{"compound": "gaseous SnCl2(NMe2)", "system": "name: dichloro(dimethylamido)tin", "method": "binary-encounter-Bethe (BEB) theory on G0W0 levels//ωB97X-D3(BJ)", "remark": "not checked against measurements", "total electron-impact ionization cross section at 70 eV [Å²]": 19.8, "total electron-impact ionization cross section at 100 eV [Å²]": 18.8, "total electron-impact ionization cross section at 200 eV [Å²]": 14.4, "total electron-impact ionization cross section at 500 eV [Å²]": 8.17, "total electron-impact ionization cross section at 1000 eV [Å²]": 4.89}
{"compound": "gaseous WF3Cl2", "system": "name: dichlorotrifluorotungsten", "method": "binary-encounter-Bethe (BEB) theory on G0W0 levels//ωB97X-D3(BJ)", "remark": "not checked against measurements", "total electron-impact ionization cross section at 70 eV [Å²]": 13.8, "total electron-impact ionization cross section at 100 eV [Å²]": 14.0, "total electron-impact ionization cross section at 200 eV [Å²]": 11.8, "total electron-impact ionization cross section at 500 eV [Å²]": 7.32, "total electron-impact ionization cross section at 1000 eV [Å²]": 4.54}
{"compound": "gaseous MoH3", "system": "name: molybdenum trihydride", "method": "binary-encounter-Bethe (BEB) theory on G0W0 levels//ωB97X-D3(BJ)", "remark": "not checked against measurements", "total electron-impact ionization cross section at 70 eV [Å²]": 7.73, "total electron-impact ionization cross section at 100 eV [Å²]": 7.31, "total electron-impact ionization cross section at 200 eV [Å²]": 5.62, "total electron-impact ionization cross section at 500 eV [Å²]": 3.24, "total electron-impact ionization cross section at 1000 eV [Å²]": 1.95}
{"compound": "gaseous ReCl3", "system": "name: rhenium trichloride", "method": "binary-encounter-Bethe (BEB) theory on G0W0 levels//ωB97X-D3(BJ)", "remark": "not checked against measurements", "total electron-impact ionization cross section at 70 eV [Å²]": 15.8, "total electron-impact ionization cross section at 100 eV [Å²]": 15.1, "total electron-impact ionization cross section at 200 eV [Å²]": 11.7, "total electron-impact ionization cross section at 500 eV [Å²]": 6.75, "total electron-impact ionization cross section at 1000 eV [Å²]": 4.06}
{"compound": "gaseous dmamp", "system": "name: 1-dimethylamino-2-methyl-2-propoxyl radical", "method": "binary-encounter-Bethe (BEB) theory on G0W0 levels//ωB97X-D3(BJ)", "remark": "not checked against measurements", "total electron-impact ionization cross section at 70 eV [Å²]": 21.4, "total electron-impact ionization cross section at 100 eV [Å²]": 21.0, "total electron-impact ionization cross section at 200 eV [Å²]": 16.8, "total electron-impact ionization cross section at 500 eV [Å²]": 9.93, "total electron-impact ionization cross section at 1000 eV [Å²]": 6.03}
{"compound": "gaseous SnMe(NMe2)", "system": "name: (dimethylamido)(methyl)tin", "method": "binary-encounter-Bethe (BEB) theory on G0W0 levels//ωB97X-D3(BJ)", "remark": "not checked against measurements", "total electron-impact ionization cross section at 70 eV [Å²]": 16.8, "total electron-impact ionization cross section at 100 eV [Å²]": 15.9, "total electron-impact ionization cross section at 200 eV [Å²]": 12.2, "total electron-impact ionization cross section at 500 eV [Å²]": 6.94, "total electron-impact ionization cross section at 1000 eV [Å²]": 4.16}
{"compound": "gaseous YH(vinyl)2", "system": "name: hydridodivinylyttrium", "method": "binary-encounter-Bethe (BEB) theory on G0W0 levels//ωB97X-D3(BJ)", "remark": "not checked against measurements", "total electron-impact ionization cross section at 70 eV [Å²]": 16.3, "total electron-impact ionization cross section at 100 eV [Å²]": 15.5, "total electron-impact ionization cross section at 200 eV [Å²]": 12.0, "total electron-impact ionization cross section at 500 eV [Å²]": 6.89, "total electron-impact ionization cross section at 1000 eV [Å²]": 4.14}
{"compound": "gaseous LaCl2(NEtMe)", "system": "name: dichloro(ethylmethylamido)lanthanum", "method": "binary-encounter-Bethe (BEB) theory on G0W0 levels//ωB97X-D3(BJ)", "remark": "not checked against measurements", "total electron-impact ionization cross section at 70 eV [Å²]": 24.3, "total electron-impact ionization cross section at 100 eV [Å²]": 23.3, "total electron-impact ionization cross section at 200 eV [Å²]": 18.0, "total electron-impact ionization cross section at 500 eV [Å²]": 10.4, "total electron-impact ionization cross section at 1000 eV [Å²]": 6.23}
{"compound": "gaseous Sb(vinyl)3", "system": "name: trivinylantimony", "method": "binary-encounter-Bethe (BEB) theory on G0W0 levels//ωB97X-D3(BJ)", "remark": "not checked against measurements", "total electron-impact ionization cross section at 70 eV [Å²]": 20.9, "total electron-impact ionization cross section at 100 eV [Å²]": 19.8, "total electron-impact ionization cross section at 200 eV [Å²]": 15.2, "total electron-impact ionization cross section at 500 eV [Å²]": 8.67, "total electron-impact ionization cross section at 1000 eV [Å²]": 5.19}
{"compound": "gaseous PbH3", "system": "name: lead trihydride", "method": "binary-encounter-Bethe (BEB) theory on G0W0 levels//ωB97X-D3(BJ)", "remark": "not checked against measurements; too low, as an outer core shell is left out", "total electron-impact ionization cross section at 70 eV [Å²]": 5.93, "total electron-impact ionization cross section at 100 eV [Å²]": 5.31, "total electron-impact ionization cross section at 200 eV [Å²]": 3.74, "total electron-impact ionization cross section at 500 eV [Å²]": 2.01, "total electron-impact ionization cross section at 1000 eV [Å²]": 1.17}
{"compound": "gaseous Me2C=CH2", "system": "name: isobutene", "method": "binary-encounter-Bethe (BEB) theory on G0W0 levels//ωB97X-D3(BJ)", "remark": "not checked against measurements", "total electron-impact ionization cross section at 70 eV [Å²]": 11.2, "total electron-impact ionization cross section at 100 eV [Å²]": 10.8, "total electron-impact ionization cross section at 200 eV [Å²]": 8.50, "total electron-impact ionization cross section at 500 eV [Å²]": 4.94, "total electron-impact ionization cross section at 1000 eV [Å²]": 2.98}
{"compound": "gaseous LaMe3", "system": "name: trimethyllanthanum", "method": "binary-encounter-Bethe (BEB) theory on G0W0 levels//ωB97X-D3(BJ)", "remark": "not checked against measurements", "total electron-impact ionization cross section at 70 eV [Å²]": 18.1, "total electron-impact ionization cross section at 100 eV [Å²]": 17.0, "total electron-impact ionization cross section at 200 eV [Å²]": 12.9, "total electron-impact ionization cross section at 500 eV [Å²]": 7.31, "total electron-impact ionization cross section at 1000 eV [Å²]": 4.36}
{"compound": "gaseous AsH(CF3)", "system": "name: hydrido(trifluoromethyl)arsenic", "method": "binary-encounter-Bethe (BEB) theory on G0W0 levels//ωB97X-D3(BJ)", "remark": "not checked against measurements", "total electron-impact ionization cross section at 70 eV [Å²]": 8.62, "total electron-impact ionization cross section at 100 eV [Å²]": 8.82, "total electron-impact ionization cross section at 200 eV [Å²]": 7.58, "total electron-impact ionization cross section at 500 eV [Å²]": 4.78, "total electron-impact ionization cross section at 1000 eV [Å²]": 2.99}
{"compound": "gaseous Sb2", "system": "name: diantimony", "method": "binary-encounter-Bethe (BEB) theory on G0W0 levels//ωB97X-D3(BJ)", "remark": "not checked against measurements", "total electron-impact ionization cross section at 70 eV [Å²]": 10.5, "total electron-impact ionization cross section at 100 eV [Å²]": 9.24, "total electron-impact ionization cross section at 200 eV [Å²]": 6.34, "total electron-impact ionization cross section at 500 eV [Å²]": 3.33, "total electron-impact ionization cross section at 1000 eV [Å²]": 1.93}
{"compound": "gaseous As(vinyl)3", "system": "name: trivinylarsine", "method": "binary-encounter-Bethe (BEB) theory on G0W0 levels//ωB97X-D3(BJ)", "remark": "not checked against measurements", "total electron-impact ionization cross section at 70 eV [Å²]": 20.1, "total electron-impact ionization cross section at 100 eV [Å²]": 19.2, "total electron-impact ionization cross section at 200 eV [Å²]": 14.8, "total electron-impact ionization cross section at 500 eV [Å²]": 8.46, "total electron-impact ionization cross section at 1000 eV [Å²]": 5.08}
{"compound": "gaseous SnH2(SiH3)", "system": "name: dihydrido(silyl)tin", "method": "binary-encounter-Bethe (BEB) theory on G0W0 levels//ωB97X-D3(BJ)", "remark": "not checked against measurements", "total electron-impact ionization cross section at 70 eV [Å²]": 10.1, "total electron-impact ionization cross section at 100 eV [Å²]": 9.14, "total electron-impact ionization cross section at 200 eV [Å²]": 6.52, "total electron-impact ionization cross section at 500 eV [Å²]": 3.52, "total electron-impact ionization cross section at 1000 eV [Å²]": 2.06}